With r2SCAN+rVV10, we obtain for Mg3 Se2 Te1 (Cmc21, #36) a net spin moment of 0.00 μB/atom.